Within DFT (r2SCAN), CoZr<sub>2</sub>Ge (P2<sub>1</sub>/m) is found to have a heat of formation of -0.60 eV/atom.